First-principles data

rev-vdW-DF2 gives the band of the antisymmetric deformation of CH3 bonded to N (12 modes per cell) at the reacting site after the step Hf-O-H* + Hf(NMe2)4 → Hf-O-Hf(NMe2)3* + HNMe2 (earlier: HfCl4 binds at O-H and loses Cl as HCl, then H2O replaces the grafted group's Cl with OH, releasing HCl (three times)) on α-cristobalite SiO₂(101) slab bearing 4.9 single silanols (≡Si-OH) per square nanometer of surface (1.6 nm² cell) (remark: not checked against measurements; the product may have lower forms) an infrared intensity (per cell, field normal to the surface) of 37 km/mol.